We ran GFN1-xTB (tight binding) on CoNi<sub>2</sub>Si<sub>6</sub> (space group Immm) (at p = 2.5 GPa) and found that its cell volume per atom is 14 A^3/atom.
When NbVN2 (space group P-6m2) is calculated with MACE-MPA-0 (machine-learned potential), the cell volume per atom is 10 A^3/atom.